Calculated properties

Formula & Case & Method & Remark & Result \\
\hline
wurtzite ZnO (10$\bar{1}$0) slab model (space group P63mc, 6 cation layers, no substrate) & (2×1) cell, 2 NH$_3$(ads)/34 Å² on each side & one-shot HSE06 on r2SCAN+rVV10 orbitals and geometries & not checked against measurements; sensitive to the arrangement of H & ΔIP vs. bare film (bulk VBM reference, mean of both surfaces) -1.73 eV \\
clean Pt(111) & reaction Ru(tmm)(CO)3 → Ru(tmm)(CO)2* + CO* (Ru(tmm)(CO)3 = tricarbonyl(trimethylenemethane)ruthenium) at a full inhibitor layer of ethanol (bound by EtOH → C2H5O* + ½ H2; 4.2 per nm²), 1.67 nm² supercell & optB88-vdW//r2SCAN+rVV10 & not checked against measurements; the reference layer relaxed to a lower form & final-state energy with products adsorbed, relative to reactants at infinite separation 0.21 eV \\
Sc-doped polar orthorhombic (Pca2_1) Hf$_{0.5}$Zr$_{0.5}$O$_2$ with Sc on 6.25% of cation sites, compensating vacancies on 1.56% and uncompensated vacancies on 3.12% of the O sites & 0 GPa, one Hf$_{15}$Zr$_{15}$Sc$_2$O$_{61}$ quasirandom supercell, lowest of the unconstrained ferroelectric switching paths found, 32 formula units & r2SCAN+rVV10 & - & saddle-point volume per cation site 33.35 Å³; calculated electronic band gap (at the transition state) 1.5 eV \\
first transition state in the aqueous cleavage of the Si-O bond of Si(OH)3-OSiH3 (a cluster model of SiO2) by water (helped by F⁻) & 3 further explicit waters, etchant at 1 mol/L, associative path; at this point: Si-O forms and H transfer & B3LYP-D4/C-PCM & - & Si-O bond distance (bond to the leaving group) 1.680 angstrom; imaginary frequency magnitude 144 1/cm; silicon–oxygen separation along the forming bond 2.271 angstrom; angle between the forming bond and the leaving-group bond 180 ° \\
Rh adatom on freestanding O-doped divacancy graphene with 4 O atoms substituted at the vacancy edge & in its adsorbed configuration & r2SCAN+rVV10 & the spin state depends on the k-mesh & local magnetic moment on the Rh atom from Hirshfeld partitioning 0.00 μB; net magnetic moment (spin) 0 μB \\
gas-phase EI fragmentation pathway HfCl$_2$I + e⁻ → HfCl$_2$ + I⁺ + 2e⁻ & - & r2SCAN-D4//ωB97X-D3(BJ) & not checked against measurements; includes a large, rough spin-orbit shift & thermodynamic threshold energy at 0 K 14.27 eV \\
two-atom system of uncharged H and K in free space & zero of energy at infinitely separated atoms, lowest electronic state obtained & scalar-relativistic ωB97M-V & not checked against measurements & interatomic potential at 0.6 Å 42.55 eV; interatomic potential at 0.7 Å 26.71 eV; interatomic potential at 0.8 Å 17.70 eV; interatomic potential at 0.9 Å 12.27 eV; interatomic potential at 1 Å 8.451 eV; interatomic potential at 1.1 Å 5.756 eV \\
an isolated pair of neutral Ni and Mo atoms & lowest electronic state found, head-on collision, by centre-of-mass energy & scalar-relativistic PBE0 & not checked against measurements & classical turning point at 1000 eV 0.602 angstrom; classical turning point at 3000 eV 0.424 angstrom \\